Calculated properties

At the LAK ΔSCF on r2SCAN geometries level, a Zn atom (with a share of the trapped electrons; neighbours O at 1.94, 1.94 and 2.37 Å; nearest metal Ga at 2.36 Å; 1.82 Å from the defect) at an O vacancy with one H 4.0 Å away (charge -1; as H on metal; the missing O was bonded to 2 Ga and 2 Zn; the metals nearest to the vacant site are Ga at 1.3 Å, Zn at 1.8 Å, Zn at 2.0 Å, Zn at 3.1 Å and Ga at 3.6 Å) in amorphous In-Ga-Zn oxide (In:Ga:Zn = 1:3:6) (remark: not checked against measurements; a learned potential made the glass; metals trap two of the electrons, and in HSE06 such forms are almost never as stable as charge +1; includes a lasting rearrangement of the glass; without the cell's charged background, about 0.2 eV higher per unit of positive charge) shows a ΔE_B(Zn 2p) with respect to the pristine-film Zn average of 0.32 eV.

At the r2SCAN ΔSCF on r2SCAN+rVV10 geometries level, an O atom (in a molecule with no bond to the surface; bonded to C and Si; accepting an H bond from O; one of 3 alike) of intact adsorbed SiPh(OMe)3 on α-Al2O3 (0001) (hydroxylated, bridging OH: 15.3 nm⁻²) (coverage 0.73 per nm²) (remark: its lab check passed, but had no case like this) shows an O 1s binding energy (referenced to the vacuum level of the adsorbate-free surface, calibrated to one measured line) of 537.46 eV, a ΔBE(O 1s) vs. the substrate peak of 3.22 eV, an initial-state contribution to the substrate-referenced oxygen 1s binding-energy shift of 2.56 eV and a final-state contribution to the O 1s core-level shift relative to the substrate peak of 0.66 eV.

According to HSE06, a Ga–N defect pair (Ga(As)–N(As)) in GaAs (charge +1, spin 1/2, about C1 symmetry, nucleus: Ga with 3 As at 2.43 to 2.45 Å and 1 Ga at 2.56 Å, 2.56 Å from the atom with the most spin) (remark: the isotropic part lacks core polarization) has a gallium-69 hyperfine parameter along the principal axis of weakest coupling of 152 MHz, a ⁶⁹Ga principal hyperfine coupling constant (second largest in magnitude) of 153 MHz and a principal value of A(⁶⁹Ga) with the greatest magnitude of 348 MHz.

At the TASK level, interstitial H near the interface of amorphous La2O3 on amorphous SiO2 (3.0 Å into the amorphous La2O3 from interface 2, bonded to 1 La + 1 O at charge +1, bonded to 3 La at charge -1) (remark: one site in one model; the H stays a proton, with its electrons on the stack's own atoms; not converged with the cell's size; its depth differs with its charge; the same calculation in HSE06 missed its lab check) shows a disproportionation energy U_eff for 2 D^q → D^(q+1) + D^(q−1), q = 0 of -4.64 eV.

At the PBEsol + harmonic transition-state theory on rescaled r2SCAN geometries and vibrations level, Br migration by the interstitial mechanism in WN (Pm-3m) (at rest Br takes a site of N and pushes that atom out) (remark: not checked against measurements; the lowest interstitial has a host atom off its site, which may take a high barrier to reach; in the undisturbed crystal it would dissolve less, bind to vacancies much more strongly and perhaps move faster; the small cell strains the interstitial, raising its energy; one saddle of the network is mostly a move of host atoms, with an assumed prefactor; a lower path may have been missed; most of the impurity would be trapped at vacancies, so a measured diffusivity would be lower) shows a base-10 logarithm of the diffusivity D (m²/s) at 100 °C of -67.7, a base-10 logarithm of the diffusivity D (m²/s) at 400 °C of -41.2, a base-10 logarithm of the diffusivity D (m²/s) at 800 °C of -28.9, an apparent activation energy of the diffusion coefficient at 400 °C of 4.40 eV and a log₁₀ of the diffusivity prefactor in m²/s at 400 °C of -8.2.

According to DD-PBE0, interstitial hydrogen in amorphous indium antimony oxide (In:Sb = 5:1) (mean over sites, Fermi level at the conduction band minimum, against ½H2) (remark: a learned potential made the glass; not checked against measurements; some of its traps are shallow in r2SCAN, and may ionise in a larger cell) has a formation energy in charge state -1 of 0.21 eV.

At the r2SCAN+rVV10 level, single V atom on freestanding GaS monolayer with one S vacancy in the top S layer (where it lands from above) (remark: this method missed its lab check) shows a z coordinate relative to the sheet's mid-plane of 2.77 Å.

At the ωB97M-V//ωB97X-D3(BJ) level, the reactant-side complex (gas-phase ligand exchange, RhCl(CO)2 + SiF4 → RhF(CO)2 + SiClF3) (singlet) (remark: not checked against measurements) shows an enthalpy at 298 K with respect to the infinitely separated reactants of -41.0 kJ mol⁻¹.